First-principles data

r2SCAN predicts that a Σ11 (332) coincidence site lattice (CSL) boundary in Mo has an interfacial energy of the grain boundary of 1.94 J/m², an excess volume per unit grain boundary area of 0.236 Å and a specific GB resistivity γ of 0.8556 fΩ m².

r2SCAN gives the Σ5 (310) symmetric tilt grain boundary in copper an interfacial energy of the grain boundary of 0.969 J/m², an excess volume per unit grain boundary area of 0.283 Å and a specific GB resistivity γ of 0.1512 fΩ m².

PET-MAD (a learned potential) gives a Σ11(332) grain boundary in Rh, second form an interfacial energy of the grain boundary of 1.30 J/m² and an excess volume per unit grain boundary area of 0.273 Å.

r2SCAN (on a learned potential's structure, coarse mesh, grain ang: 16, relaxed ang: 10) gives a (11$\bar{2}$1) GB in Ru an interfacial energy of the grain boundary of 1.01 J/m².

r2SCAN gives a coincidence site lattice boundary in iridium (Σ27, (115) boundary plane) an interfacial energy of the grain boundary of 1.67 J/m², an excess volume per unit grain boundary area of 0.336 Å and a specific GB resistivity γ of 0.5952 fΩ m².